First-principles data

compound, symmetry, system, theory, remark, result
H₂CoO₂, P3̄m1, (0001)-plane biaxial strain: -1.5%, LDA+U, -, DOS spin polarization near EF -100 %; highest spin moment of any atom 2.653 Bohr magnetons
Sr₂FeNiO₆, P4/mmm, sheared by +3.38% between the [001] and [100] axes, PBE, doubtful, DOS spin polarization near EF -40.82 %
TiYAl₂O₆, P3̄m1, sheared by +4.5% between the [11̄00] and [0001] axes, WC, -, DOS spin polarization near EF 100 %; highest spin moment of any atom 0.911 Bohr magnetons
EuSnN₂, P3m1, (0001)-plane biaxial strain: +0.8%, PBE, doubtful, DOS spin polarization near EF 88.38 %
SmCo2Al3, P6/mmm, +1.5% biaxial strain in the (0001) plane, r2SCAN, -, DOS spin polarization near EF 24.51 %; highest spin moment of any atom 5.304 Bohr magnetons
MnBN2, P-3m1, at 8 GPa, TPSS, doubtful, DOS spin polarization near EF -35.27 %; highest spin moment of any atom 0.745 Bohr magnetons
Co₃Fe, Pm3̄m, -, PBEsol, doubtful, DOS spin polarization near EF -63.67 %
Sr₂IrNiO₆, I4/m, -, PBE, doubtful, DOS spin polarization near EF 20.91 %